Relaxed structures from a DFT study of Ti(OiPr)4 adsorbed on bare Si0.5Ge0.5(100), with buckled dimers (p(2×2))

They can include metastable forms and reference structures, such as a clean host or a free molecule. Learned potentials proposed many of the starting structures, and made any amorphous part.

A slab (C12Ge56H60O4Si56Ti), relaxed in r2SCAN+rVV10 with the first 64 atoms held:
189
Lattice="15.6507 0 0 0 15.6507 0 0 0 34" pbc="T T F"
H 3.106 1.932 5.044
H 12.511 1.949 5.015
H 0.802 1.977 5.049
H 4.72 1.985 5.044
H 7.021 1.953 5.046
H 8.6 1.961 5.017
H 10.97 1.971 5.021
H 14.876 1.952 5.017
H 0.786 5.855 5
H 3.148 5.877 5.029
H 4.722 5.863 5.037
H 7.016 5.871 5.036
H 8.607 5.855 5.006
H 10.966 5.875 5.018
H 12.543 5.861 5.042
H 14.841 5.87 5.036
H 0.775 9.786 5.017
H 3.144 9.796 5.021
H 4.685 9.774 5.015
H 7.051 9.777 5.017
H 8.627 9.803 5.049
H 10.931 9.757 5.044
H 12.545 9.81 5.044
H 14.847 9.778 5.046
H 0.782 13.68 5.006
H 3.14 13.701 5.018
H 4.718 13.687 5.042
H 7.015 13.696 5.036
H 8.612 13.68 5
H 10.973 13.703 5.029
H 12.547 13.688 5.037
H 14.841 13.697 5.036
Si 1.956 1.956 5.959
Si 5.869 1.956 5.959
Ge 9.782 1.956 5.959
Ge 13.694 1.956 5.959
Ge 1.956 5.869 5.959
Si 5.869 5.869 5.959
Ge 9.782 5.869 5.959
Si 13.694 5.869 5.959
Ge 1.956 9.782 5.959
Ge 5.869 9.782 5.959
Si 9.782 9.782 5.959
Si 13.694 9.782 5.959
Ge 1.956 13.694 5.959
Si 5.869 13.694 5.959
Ge 9.782 13.694 5.959
Si 13.694 13.694 5.959
Ge 1.956 0 7.343
Si 5.869 0 7.343
Si 9.782 0 7.343
Si 13.694 0 7.343
Si 1.956 3.913 7.343
Ge 5.869 3.913 7.343
Ge 9.782 3.913 7.343
Ge 13.694 3.913 7.343
Si 1.956 7.825 7.343
Si 5.869 7.825 7.343
Ge 9.782 7.825 7.343
Si 13.694 7.825 7.343
Ge 1.956 11.738 7.343
Ge 5.869 11.738 7.343
Si 9.782 11.738 7.343
Ge 13.694 11.738 7.343
Ge 7.83 0.008 8.731
Ge 0.034 3.946 8.737
Si 11.736 3.922 8.718
Si 3.884 3.963 8.718
Si 3.908 7.749 8.686
Ge 0.008 7.841 8.716
Si 11.761 7.776 8.684
Si 3.912 11.73 8.726
Ge 7.853 11.766 8.745
Si 11.708 11.78 8.693
Si 3.939 15.589 8.686
Si 11.731 15.568 8.67
Ge 7.824 3.983 8.788
Ge 7.795 7.809 8.762
Ge 0.006 11.811 8.778
Ge 15.624 15.635 8.762
Ge 3.942 1.928 9.972
Ge 11.761 1.902 9.98
Si 15.624 1.985 10.048
Ge 3.914 9.723 10.023
Si -0.001 9.815 10.03
Ge 11.757 9.768 9.963
Si 7.797 1.988 10.055
Si 7.798 9.799 10.058
Si 11.757 13.677 10.13
Ge 0.012 5.897 10.22
Si 3.917 5.869 10.174
Si 7.784 5.91 10.241
Ge 11.763 5.854 10.169
Ge 3.942 13.665 10.171
Ge 7.824 13.716 10.246
Si 15.622 13.734 10.229
Si 13.715 9.795 11.283
Ge 1.949 1.927 11.385
Si 5.873 1.933 11.363
Ge 9.768 1.954 11.397
Si 13.7 1.963 11.366
Ge 1.919 9.737 11.44
Si 5.877 9.793 11.379
Ge 9.772 9.788 11.38
Si 5.836 5.907 11.595
Ge 9.762 5.909 11.638
Si 13.711 5.859 11.61
Ge 1.946 13.719 11.632
Si 13.66 13.716 11.55
Ge 1.989 5.921 11.697
Si 5.867 13.683 11.654
Ge 9.85 13.665 11.651
Si 13.713 7.953 12.712
Si 13.639 0.086 12.827
Ge 13.748 11.648 12.801
Si 5.812 0.09 12.867
Ge 5.896 3.831 12.887
Si 13.751 3.818 12.859
Si 5.792 7.938 12.873
Si 9.861 7.935 12.946
Si 5.936 11.633 12.888
Si 2.112 0.07 12.965
Ge 9.942 0.053 13.032
Ge 1.81 3.834 13.012
Ge 9.648 3.863 13.019
Ge 9.709 11.604 13.028
Ge 1.831 11.671 12.998
Ge 1.968 7.958 13.143
Si 0.037 0.895 13.573
Si 11.74 2.961 13.634
Si 7.843 0.949 13.653
Si 3.863 2.887 13.673
Si 7.817 8.809 13.659
Si 3.914 10.765 13.659
Si 11.807 10.84 13.944
Si 15.461 8.745 14.091
Ge 11.876 8.408 14.17
Ge 3.985 0.584 14.486
Ge 11.887 0.68 14.503
Ge 7.737 3.243 14.54
Ge 15.528 3.153 14.467
Ge 4.024 8.495 14.521
Ge 7.732 11.094 14.513
Ge 15.541 11.208 14.493
H 0.503 6.053 15.35
H 13.293 13.416 15.476
O 14.77 8.353 15.719
O 12.036 11.039 15.684
H 10.926 12.758 15.663
H 14.508 5.732 15.922
H 11.687 6.13 16.17
C 15.491 6.099 16.219
H 1.816 8.004 16.309
H 9.864 7.952 16.26
C 11.661 12.31 16.343
Ti 13.167 9.45 16.385
C 12.86 13.217 16.459
C 15.41 7.509 16.744
H 12.549 14.173 16.884
H 0.246 5.43 16.98
C 1.096 8.099 17.126
H 13.63 12.773 17.087
C 11.657 6.087 17.261
C 9.886 7.892 17.351
H 0.993 9.155 17.376
O 12.239 8.412 17.457
H 10.097 11.362 17.472
H 10.932 5.329 17.56
H 12.64 5.789 17.631
H 14.724 7.553 17.596
O 14.065 10.421 17.589
C 10.985 11.969 17.65
H 9.13 7.175 17.675
C 11.256 7.439 17.82
H 9.637 8.871 17.761
H 0.112 12.4 17.898
H 1.502 7.568 17.989
H 10.68 12.887 18.155
H 11.663 11.422 18.308
H 0.946 10.96 18.483
C 0.145 11.667 18.704
C 14.463 10.951 18.84
H 11.273 7.405 18.917
H 13.699 11.687 19.129
H 15.257 9.105 19.615
H 0.388 12.179 19.637
H 13.523 9.329 19.913
C 14.488 9.836 19.872
H 14.715 10.239 20.86

A slab (C12Ge56H60O4Si56Ti), relaxed in r2SCAN+rVV10 with the first 64 atoms held:
189
Lattice="15.6507 0 0 0 15.6507 0 0 0 34" pbc="T T F"
H 3.106 1.932 5.044
H 12.511 1.949 5.015
H 0.802 1.977 5.049
H 4.72 1.985 5.044
H 7.021 1.953 5.046
H 8.6 1.961 5.017
H 10.97 1.971 5.021
H 14.876 1.952 5.017
H 0.786 5.855 5
H 3.148 5.877 5.029
H 4.722 5.863 5.037
H 7.016 5.871 5.036
H 8.607 5.855 5.006
H 10.966 5.875 5.018
H 12.543 5.861 5.042
H 14.841 5.87 5.036
H 0.775 9.786 5.017
H 3.144 9.796 5.021
H 4.685 9.774 5.015
H 7.051 9.777 5.017
H 8.627 9.803 5.049
H 10.931 9.757 5.044
H 12.545 9.81 5.044
H 14.847 9.778 5.046
H 0.782 13.68 5.006
H 3.14 13.701 5.018
H 4.718 13.687 5.042
H 7.015 13.696 5.036
H 8.612 13.68 5
H 10.973 13.703 5.029
H 12.547 13.688 5.037
H 14.841 13.697 5.036
Si 1.956 1.956 5.959
Si 5.869 1.956 5.959
Ge 9.782 1.956 5.959
Ge 13.694 1.956 5.959
Ge 1.956 5.869 5.959
Si 5.869 5.869 5.959
Ge 9.782 5.869 5.959
Si 13.694 5.869 5.959
Ge 1.956 9.782 5.959
Ge 5.869 9.782 5.959
Si 9.782 9.782 5.959
Si 13.694 9.782 5.959
Ge 1.956 13.694 5.959
Si 5.869 13.694 5.959
Ge 9.782 13.694 5.959
Si 13.694 13.694 5.959
Ge 1.956 0 7.343
Si 5.869 0 7.343
Si 9.782 0 7.343
Si 13.694 0 7.343
Si 1.956 3.913 7.343
Ge 5.869 3.913 7.343
Ge 9.782 3.913 7.343
Ge 13.694 3.913 7.343
Si 1.956 7.825 7.343
Si 5.869 7.825 7.343
Ge 9.782 7.825 7.343
Si 13.694 7.825 7.343
Ge 1.956 11.738 7.343
Ge 5.869 11.738 7.343
Si 9.782 11.738 7.343
Ge 13.694 11.738 7.343
Ge 7.829 0.018 8.722
Si 3.888 3.949 8.703
Si 11.735 3.933 8.726
Ge 0.027 3.952 8.742
Si 3.905 7.739 8.665
Si 11.763 7.773 8.691
Ge 0.003 7.856 8.729
Si 3.908 11.743 8.713
Ge 7.855 11.759 8.739
Si 11.716 11.771 8.7
Si 3.932 15.593 8.683
Si 11.737 15.573 8.67
Ge 7.829 3.986 8.788
Ge 7.801 7.8 8.757
Ge 0.001 11.805 8.795
Ge 15.626 15.625 8.776
Ge 3.94 1.926 9.974
Ge 11.76 1.906 9.982
Si 15.623 1.985 10.049
Ge 3.913 9.723 9.966
Si 7.796 9.791 10.042
Ge 11.756 9.76 9.984
Si 7.798 1.99 10.054
Si 3.942 5.85 10.135
Si 15.639 9.821 10.082
Si 11.779 13.677 10.127
Si 7.802 5.906 10.245
Ge 11.744 5.863 10.196
Ge 15.633 5.911 10.228
Ge 3.911 13.677 10.165
Ge 7.807 13.722 10.216
Si 15.64 13.72 10.265
Si 5.857 9.751 11.308
Ge 1.946 1.934 11.39
Si 5.874 1.934 11.361
Ge 9.767 1.956 11.4
Si 13.699 1.97 11.366
Ge 9.765 9.711 11.377
Ge 1.956 9.816 11.427
Si 13.695 9.761 11.362
Ge 2.011 5.886 11.613
Si 5.849 5.908 11.571
Si 5.842 13.701 11.61
Ge 9.845 13.713 11.592
Si 13.674 13.727 11.583
Ge 9.753 5.947 11.695
Si 13.683 5.88 11.651
Ge 1.956 13.7 11.708
Si 5.832 11.61 12.725
Si 13.662 0.11 12.85
Si 5.821 7.943 12.808
Si 5.807 0.085 12.854
Ge 5.915 3.841 12.872
Si 13.742 3.82 12.865
Si 13.627 7.932 12.875
Ge 9.743 11.656 12.927
Ge 13.763 11.663 12.884
Si 2.109 0.094 12.993
Ge 9.958 0.05 13.032
Ge 1.813 3.857 12.999
Ge 9.657 3.859 13.026
Ge 2.112 7.9 13.017
Si 9.851 7.98 13.031
Ge 1.944 11.62 13.09
Si 7.848 0.922 13.629
Si 0.047 0.959 13.617
Si 3.874 2.928 13.653
Si 11.742 2.942 13.655
Si 0.016 8.79 13.657
Si 11.755 10.696 13.702
Si 7.755 8.637 13.971
Si 4.06 10.849 14.069
Ge 7.703 11.069 14.117
Ge 4 0.641 14.475
Ge 11.895 0.652 14.527
Ge 7.744 3.199 14.527
Ge 15.533 3.249 14.492
Ge 4.07 8.4 14.46
Ge 11.805 8.406 14.486
Ge 15.588 11.073 14.523
H 6.54 6.028 15.216
H 9.085 6.314 15.379
H 7.469 13.619 15.515
H 2.449 13.035 15.6
O 7.451 8.572 15.708
O 4.632 11.326 15.704
H 3.948 13.85 16.085
H 9.495 12.19 16.201
C 6.479 6.379 16.25
Ti 6.318 10.324 16.291
H 5.5 6.828 16.408
C 8.965 6.762 16.37
H 2.027 10.63 16.354
C 3.177 13.151 16.407
C 7.588 7.358 16.547
H 9.75 7.505 16.515
C 7.334 13.885 16.566
H 6.274 14.076 16.744
C 3.769 11.822 16.805
H 7.889 14.805 16.765
H 6.586 5.503 16.895
H 9.1 5.963 17.102
C 2.74 10.777 17.169
C 9.318 12.465 17.243
O 7.076 11.588 17.262
H 2.655 13.587 17.262
H 3.213 9.822 17.402
C 7.849 12.772 17.461
H 9.921 13.345 17.476
H 7.489 7.738 17.563
H 4.471 11.965 17.631
O 5.706 9.341 17.679
H 9.64 11.642 17.883
H 2.174 11.117 18.039
H 7.688 13.048 18.512
H 5.477 6.987 18.887
C 5.852 9.111 19.073
H 4.038 7.963 19.212
H 6.924 8.97 19.275
C 5.099 7.845 19.443
H 5.906 11.217 19.55
H 4.298 10.471 19.689
C 5.367 10.32 19.855
H 5.201 7.641 20.51
H 5.529 10.164 20.924

A slab (C12Ge56H60O4Si56Ti), relaxed in r2SCAN+rVV10 with the first 64 atoms held:
189
Lattice="15.6507 0 0 0 15.6507 0 0 0 34" pbc="T T F"
H 3.106 1.932 5.044
H 12.511 1.949 5.015
H 0.802 1.977 5.049
H 4.72 1.985 5.044
H 7.021 1.953 5.046
H 8.6 1.961 5.017
H 10.97 1.971 5.021
H 14.876 1.952 5.017
H 0.786 5.855 5
H 3.148 5.877 5.029
H 4.722 5.863 5.037
H 7.016 5.871 5.036
H 8.607 5.855 5.006
H 10.966 5.875 5.018
H 12.543 5.861 5.042
H 14.841 5.87 5.036
H 0.775 9.786 5.017
H 3.144 9.796 5.021
H 4.685 9.774 5.015
H 7.051 9.777 5.017
H 8.627 9.803 5.049
H 10.931 9.757 5.044
H 12.545 9.81 5.044
H 14.847 9.778 5.046
H 0.782 13.68 5.006
H 3.14 13.701 5.018
H 4.718 13.687 5.042
H 7.015 13.696 5.036
H 8.612 13.68 5
H 10.973 13.703 5.029
H 12.547 13.688 5.037
H 14.841 13.697 5.036
Si 1.956 1.956 5.959
Si 5.869 1.956 5.959
Ge 9.782 1.956 5.959
Ge 13.694 1.956 5.959
Ge 1.956 5.869 5.959
Si 5.869 5.869 5.959
Ge 9.782 5.869 5.959
Si 13.694 5.869 5.959
Ge 1.956 9.782 5.959
Ge 5.869 9.782 5.959
Si 9.782 9.782 5.959
Si 13.694 9.782 5.959
Ge 1.956 13.694 5.959
Si 5.869 13.694 5.959
Ge 9.782 13.694 5.959
Si 13.694 13.694 5.959
Ge 1.956 0 7.343
Si 5.869 0 7.343
Si 9.782 0 7.343
Si 13.694 0 7.343
Si 1.956 3.913 7.343
Ge 5.869 3.913 7.343
Ge 9.782 3.913 7.343
Ge 13.694 3.913 7.343
Si 1.956 7.825 7.343
Si 5.869 7.825 7.343
Ge 9.782 7.825 7.343
Si 13.694 7.825 7.343
Ge 1.956 11.738 7.343
Ge 5.869 11.738 7.343
Si 9.782 11.738 7.343
Ge 13.694 11.738 7.343
Ge 7.826 0.018 8.72
Si 11.742 3.922 8.714
Ge 0.027 3.953 8.745
Si 3.894 3.962 8.719
Si 3.914 7.745 8.686
Ge 7.785 7.795 8.748
Si 11.77 7.779 8.681
Ge 15.649 7.854 8.731
Si 3.919 11.724 8.733
Ge 7.842 11.775 8.729
Si 11.729 11.792 8.684
Si 3.938 15.585 8.689
Si 11.742 15.571 8.671
Ge 7.814 3.976 8.781
Ge 15.646 11.8 8.798
Ge 15.619 15.622 8.775
Ge 11.793 9.783 9.94
Ge 3.942 1.926 9.974
Ge 11.761 1.904 9.981
Si 15.624 1.983 10.048
Ge 3.963 9.711 10.033
Si 7.764 9.798 10.005
Si 7.796 1.988 10.055
Si 15.611 9.813 10.088
Si 11.788 13.683 10.133
Si 3.958 5.869 10.176
Si 7.761 5.894 10.224
Ge 11.76 5.852 10.16
Ge 15.64 5.913 10.237
Ge 3.937 13.662 10.18
Ge 7.817 13.731 10.218
Si 15.616 13.717 10.265
Ge 9.765 9.8 11.212
Ge 1.947 1.933 11.387
Si 5.873 1.931 11.364
Ge 9.767 1.955 11.4
Si 13.7 1.966 11.363
Si 5.914 9.747 11.432
Ge 1.941 9.782 11.408
Si 13.675 9.788 11.401
Ge 2.013 5.886 11.64
Ge 9.739 5.894 11.579
Si 13.678 5.871 11.648
Si 5.872 13.68 11.643
Ge 9.856 13.69 11.582
Si 13.667 13.696 11.623
Si 5.86 5.944 11.653
Ge 1.945 13.723 11.664
Si 9.806 7.989 12.701
Si 13.66 0.106 12.848
Ge 9.685 11.604 12.83
Si 5.812 0.081 12.86
Ge 5.905 3.832 12.887
Si 13.746 3.817 12.862
Si 13.632 7.92 12.882
Si 5.975 11.635 12.876
Ge 9.957 0.039 13.018
Si 2.104 0.089 12.986
Ge 1.823 3.842 13.011
Ge 9.653 3.873 13.01
Si 5.921 7.968 13.009
Ge 13.709 11.624 12.975
Ge 1.875 11.664 13.035
Ge 2.098 7.902 13.055
Si 7.853 0.918 13.632
Si 0.043 0.959 13.613
Si 11.738 2.957 13.64
Si 3.875 2.889 13.674
Si 0.004 8.803 13.713
Si 3.976 10.761 13.671
Si 11.631 10.813 13.949
Si 8.001 8.724 14.01
Ge 11.635 8.382 14.179
Ge 7.823 11.178 14.422
Ge 3.994 0.587 14.488
Ge 11.889 0.673 14.509
Ge 7.748 3.198 14.516
Ge 15.532 3.246 14.495
Ge 4.041 8.491 14.542
Ge 15.606 11.09 14.568
H 8.334 6.279 14.826
H 10.041 13.354 15.298
O 8.631 8.171 15.604
O 11.35 11.02 15.685
H 12.425 12.757 15.675
C 8.418 6.716 15.831
H 10.53 6.279 16.006
H 6.29 7.037 16.077
Ti 10.225 9.392 16.347
C 11.646 12.326 16.315
C 10.427 13.215 16.309
C 9.594 6.087 16.532
H 9.428 5.007 16.564
H 6.889 5.47 16.639
C 7.12 6.535 16.58
H 10.701 14.197 16.699
H 9.634 12.794 16.925
H 6.624 9.585 17.028
H 7.734 11.768 17.294
O 9.139 10.315 17.4
H 9.679 6.452 17.555
H 7.205 6.931 17.594
O 11.213 8.616 17.582
H 13.064 11.401 17.644
C 12.208 12.075 17.692
C 6.854 9.961 18.025
C 8.004 10.947 17.974
H 12.537 13.02 18.127
H 11.443 11.648 18.343
H 5.963 10.452 18.421
H 13.543 9.232 18.616
H 7.103 9.118 18.674
H 13.248 7.509 18.882
C 11.476 8.723 18.982
C 12.963 8.515 19.195
H 11.188 9.737 19.288
C 8.38 11.488 19.341
H 9.215 12.187 19.271
H 10.902 6.701 19.473
H 9.568 7.874 19.531
C 10.628 7.722 19.743
H 7.531 12.014 19.78
H 8.662 10.67 20.008
H 13.212 8.637 20.251
H 10.786 7.848 20.815

A slab (C12Ge56H60O4Si56Ti), relaxed in r2SCAN+rVV10 with the first 64 atoms held:
189
Lattice="15.6507 0 0 0 15.6507 0 0 0 34" pbc="T T F"
H 3.106 1.932 5.044
H 12.511 1.949 5.015
H 0.802 1.977 5.049
H 4.72 1.985 5.044
H 7.021 1.953 5.046
H 8.6 1.961 5.017
H 10.97 1.971 5.021
H 14.876 1.952 5.017
H 0.786 5.855 5
H 3.148 5.877 5.029
H 4.722 5.863 5.037
H 7.016 5.871 5.036
H 8.607 5.855 5.006
H 10.966 5.875 5.018
H 12.543 5.861 5.042
H 14.841 5.87 5.036
H 0.775 9.786 5.017
H 3.144 9.796 5.021
H 4.685 9.774 5.015
H 7.051 9.777 5.017
H 8.627 9.803 5.049
H 10.931 9.757 5.044
H 12.545 9.81 5.044
H 14.847 9.778 5.046
H 0.782 13.68 5.006
H 3.14 13.701 5.018
H 4.718 13.687 5.042
H 7.015 13.696 5.036
H 8.612 13.68 5
H 10.973 13.703 5.029
H 12.547 13.688 5.037
H 14.841 13.697 5.036
Si 1.956 1.956 5.959
Si 5.869 1.956 5.959
Ge 9.782 1.956 5.959
Ge 13.694 1.956 5.959
Ge 1.956 5.869 5.959
Si 5.869 5.869 5.959
Ge 9.782 5.869 5.959
Si 13.694 5.869 5.959
Ge 1.956 9.782 5.959
Ge 5.869 9.782 5.959
Si 9.782 9.782 5.959
Si 13.694 9.782 5.959
Ge 1.956 13.694 5.959
Si 5.869 13.694 5.959
Ge 9.782 13.694 5.959
Si 13.694 13.694 5.959
Ge 1.956 0 7.343
Si 5.869 0 7.343
Si 9.782 0 7.343
Si 13.694 0 7.343
Si 1.956 3.913 7.343
Ge 5.869 3.913 7.343
Ge 9.782 3.913 7.343
Ge 13.694 3.913 7.343
Si 1.956 7.825 7.343
Si 5.869 7.825 7.343
Ge 9.782 7.825 7.343
Si 13.694 7.825 7.343
Ge 1.956 11.738 7.343
Ge 5.869 11.738 7.343
Si 9.782 11.738 7.343
Ge 13.694 11.738 7.343
Ge 7.827 0.018 8.736
Ge 0.032 3.94 8.731
Si 3.889 3.944 8.713
Si 11.733 3.942 8.701
Si 3.914 7.757 8.674
Si 11.758 7.791 8.68
Ge 0.006 7.852 8.714
Si 3.913 11.754 8.723
Ge 7.853 11.762 8.749
Si 11.71 11.77 8.691
Si 3.936 15.607 8.703
Si 11.733 15.577 8.667
Ge 15.626 15.61 8.749
Ge 7.825 3.955 8.809
Ge 7.797 7.798 8.774
Ge 0.002 11.786 8.785
Ge 3.933 1.939 10.026
Ge 11.717 1.931 9.951
Si 15.638 1.961 10.011
Ge 3.946 9.739 9.995
Ge 11.77 9.768 9.987
Si 7.812 1.964 10.112
Si 3.958 5.857 10.13
Si 7.797 9.797 10.066
Si 15.627 9.802 10.073
Si 11.743 13.67 10.112
Ge 0 5.906 10.2
Ge 11.727 5.873 10.151
Ge 3.93 13.683 10.191
Ge 7.811 13.726 10.239
Si 15.636 13.709 10.226
Si 7.802 5.888 10.255
Si 13.689 1.974 11.237
Ge 1.912 1.884 11.401
Si 5.873 1.915 11.42
Ge 9.793 1.96 11.438
Ge 9.778 9.747 11.383
Ge 1.951 9.778 11.393
Si 5.877 9.785 11.387
Si 13.701 9.762 11.373
Si 13.655 13.672 11.51
Ge 2.024 5.923 11.593
Si 5.844 5.9 11.598
Si 13.681 5.947 11.567
Ge 9.844 13.679 11.632
Ge 9.767 5.892 11.676
Ge 1.934 13.731 11.672
Si 5.862 13.686 11.665
Si 13.648 0.098 12.636
Si 13.622 3.862 12.657
Si 5.792 0.071 12.911
Ge 5.943 3.835 12.916
Ge 2.039 3.855 12.93
Si 5.807 7.929 12.868
Si 13.601 7.931 12.878
Si 5.935 11.633 12.883
Ge 13.741 11.655 12.888
Si 2.032 0.099 13.019
Ge 9.857 0.062 13.037
Ge 9.713 3.813 13.048
Ge 2.104 7.907 13.034
Si 9.89 7.923 12.971
Ge 9.649 11.646 13.002
Ge 1.862 11.661 13.013
Si 7.834 8.772 13.62
Si 15.639 8.762 13.631
Si 7.783 0.956 13.723
Si 11.704 10.724 13.655
Si 3.944 10.761 13.661
Si 3.986 2.824 13.756
Ge 15.536 3.096 13.834
Si 15.541 0.662 13.856
Si 11.837 3.091 13.928
Ge 11.99 0.713 14.267
Ge 3.954 0.522 14.52
Ge 11.773 8.434 14.479
Ge 4.046 8.481 14.533
Ge 15.59 11.038 14.517
Ge 7.719 11.053 14.499
Ge 7.775 3.245 14.557
H 11.327 5.286 15.341
H 13.311 13.965 15.283
H 0.112 14.169 15.266
O 15.041 0.439 15.533
O 12.215 3.449 15.602
O 15.155 3.265 15.774
H 1.762 1.859 16.01
Ti 13.639 1.948 16.005
H 1.235 4.334 15.996
C 15.199 14.695 16.048
H 13.659 5.62 16.132
C 11.713 4.708 16.19
C 13.859 14.028 16.224
C 0.66 3.63 16.608
H 9.801 3.811 16.641
H 14.025 13.011 16.584
C 12.842 5.459 16.837
C 1.502 2.414 16.913
H 13.246 14.567 16.948
C 10.585 4.383 17.139
H 1.356 15.168 17.128
H 12.483 6.434 17.169
C 0.372 14.736 17.311
H 10.497 1.385 17.404
H 2.435 2.725 17.386
H 10.142 5.311 17.506
H 0.973 1.747 17.595
H 11.143 15.404 17.608
O 13.147 1.586 17.658
H 13.214 4.908 17.702
H 15.376 5.274 17.668
H 0.509 13.716 17.673
C 0.199 4.319 17.872
H 10.958 3.818 17.996
C 10.944 0.696 18.121
H 15.51 15.311 18.086
H 15.157 3.68 18.427
H 1.069 4.499 18.507
C 12.222 1.268 18.702
H 10.224 0.51 18.921
H 12.006 2.219 19.206
H 13.117 15.022 19.215
C 12.902 0.333 19.685
H 13.836 0.764 20.047
H 12.248 0.155 20.54

A slab (C12Ge56H60O4Si56Ti, net moment 2 μB), relaxed in r2SCAN+rVV10 with the first 64 atoms held:
189
Lattice="15.6507 0 0 0 15.6507 0 0 0 34" pbc="T T F"
H 3.106 1.932 5.044
H 12.511 1.949 5.015
H 0.802 1.977 5.049
H 4.72 1.985 5.044
H 7.021 1.953 5.046
H 8.6 1.961 5.017
H 10.97 1.971 5.021
H 14.876 1.952 5.017
H 0.786 5.855 5
H 3.148 5.877 5.029
H 4.722 5.863 5.037
H 7.016 5.871 5.036
H 8.607 5.855 5.006
H 10.966 5.875 5.018
H 12.543 5.861 5.042
H 14.841 5.87 5.036
H 0.775 9.786 5.017
H 3.144 9.796 5.021
H 4.685 9.774 5.015
H 7.051 9.777 5.017
H 8.627 9.803 5.049
H 10.931 9.757 5.044
H 12.545 9.81 5.044
H 14.847 9.778 5.046
H 0.782 13.68 5.006
H 3.14 13.701 5.018
H 4.718 13.687 5.042
H 7.015 13.696 5.036
H 8.612 13.68 5
H 10.973 13.703 5.029
H 12.547 13.688 5.037
H 14.841 13.697 5.036
Si 1.956 1.956 5.959
Si 5.869 1.956 5.959
Ge 9.782 1.956 5.959
Ge 13.694 1.956 5.959
Ge 1.956 5.869 5.959
Si 5.869 5.869 5.959
Ge 9.782 5.869 5.959
Si 13.694 5.869 5.959
Ge 1.956 9.782 5.959
Ge 5.869 9.782 5.959
Si 9.782 9.782 5.959
Si 13.694 9.782 5.959
Ge 1.956 13.694 5.959
Si 5.869 13.694 5.959
Ge 9.782 13.694 5.959
Si 13.694 13.694 5.959
Ge 1.956 0 7.343
Si 5.869 0 7.343
Si 9.782 0 7.343
Si 13.694 0 7.343
Si 1.956 3.913 7.343
Ge 5.869 3.913 7.343
Ge 9.782 3.913 7.343
Ge 13.694 3.913 7.343
Si 1.956 7.825 7.343
Si 5.869 7.825 7.343
Ge 9.782 7.825 7.343
Si 13.694 7.825 7.343
Ge 1.956 11.738 7.343
Ge 5.869 11.738 7.343
Si 9.782 11.738 7.343
Ge 13.694 11.738 7.343
Ge 7.825 0.012 8.729
Ge 0.03 3.942 8.734
Si 11.731 3.937 8.709
Si 3.888 3.953 8.707
Si 3.914 7.762 8.676
Si 11.759 7.789 8.685
Ge 0.003 7.852 8.718
Si 3.915 11.749 8.72
Si 11.712 11.764 8.692
Si 3.936 15.6 8.697
Si 11.734 15.567 8.666
Ge 7.824 3.975 8.799
Ge 7.797 7.806 8.772
Ge 0.002 11.782 8.789
Ge 7.854 11.758 8.752
Ge 15.626 15.61 8.755
Ge 3.923 1.94 9.999
Ge 11.721 1.914 9.954
Si 15.624 1.965 10.019
Ge 3.946 9.743 10.001
Ge 11.773 9.767 9.994
Si 7.796 1.976 10.075
Si 3.95 5.861 10.132
Si 7.798 9.796 10.076
Si 15.625 9.798 10.083
Si 11.761 13.664 10.114
Ge 11.729 5.869 10.162
Ge 15.637 5.904 10.208
Ge 3.935 13.678 10.186
Ge 7.821 13.726 10.241
Si 15.638 13.707 10.231
Si 7.797 5.9 10.255
Si 13.681 1.953 11.272
Ge 1.918 1.881 11.391
Si 5.863 1.925 11.385
Ge 9.764 1.97 11.413
Ge 1.953 9.774 11.396
Si 5.878 9.787 11.393
Ge 9.781 9.75 11.385
Si 13.7 9.753 11.386
Si 13.666 13.672 11.529
Ge 2.013 5.928 11.596
Si 5.84 5.915 11.594
Si 13.674 5.928 11.593
Ge 9.861 13.674 11.628
Ge 9.758 5.909 11.682
Ge 1.946 13.717 11.671
Si 5.866 13.676 11.658
Si 13.652 0.083 12.689
Si 13.601 3.84 12.696
Si 5.809 0.079 12.881
Ge 5.947 3.843 12.903
Ge 1.992 3.859 12.937
Si 5.794 7.936 12.876
Si 13.588 7.923 12.89
Si 5.944 11.631 12.889
Ge 13.757 11.652 12.898
Si 2.048 0.094 12.999
Ge 9.914 0.063 13.027
Ge 9.711 3.813 13.022
Ge 2.09 7.914 13.034
Si 9.882 7.939 12.979
Ge 1.87 11.649 13.016
Ge 9.669 11.642 13.005
Si 7.822 8.78 13.616
Si 15.622 8.757 13.636
Si 7.824 0.97 13.698
Si 3.97 2.82 13.713
Si 11.724 10.719 13.652
Si 3.952 10.755 13.655
Si 15.573 0.641 13.904
Ge 15.525 3.083 13.894
Si 11.799 3.082 13.98
Ge 11.951 0.651 14.331
Ge 3.975 0.525 14.499
Ge 7.778 3.258 14.544
Ge 11.767 8.438 14.487
Ge 4.033 8.482 14.536
Ge 15.599 11.03 14.525
Ge 7.732 11.058 14.498
H 0.174 14.114 15.257
H 11.253 5.314 15.371
H 13.376 13.974 15.438
O 15.166 0.405 15.563
O 12.135 3.465 15.631
O 15.18 3.337 15.768
H 1.787 1.888 16.031
H 1.291 4.362 15.987
Ti 13.601 1.929 16.105
H 13.622 5.63 16.069
C 15.328 14.67 16.065
C 11.669 4.736 16.207
C 13.986 14.038 16.34
C 0.689 3.674 16.593
H 9.772 3.856 16.746
H 14.144 13.025 16.714
C 12.831 5.479 16.805
C 1.505 2.446 16.926
H 1.548 15.142 17.032
H 13.436 14.612 17.089
C 10.581 4.425 17.207
H 12.498 6.457 17.156
C 0.581 14.699 17.273
H 2.424 2.74 17.436
H 0.941 1.782 17.582
H 15.409 5.34 17.619
H 10.163 5.354 17.6
H 0.749 13.676 17.617
H 13.233 4.919 17.651
O 13.234 1.606 17.8
C 0.233 4.389 17.846
H 10.602 1.352 17.861
H 10.99 3.85 18.042
H 0.117 15.265 18.084
H 11.312 15.401 18.093
H 15.185 3.763 18.409
H 1.099 4.581 18.481
C 11.139 0.718 18.567
C 12.459 1.353 18.964
H 10.512 0.568 19.448
H 12.271 2.329 19.431
H 13.456 15.163 19.474
C 13.267 0.493 19.917
H 14.224 0.964 20.146
H 12.719 0.348 20.849
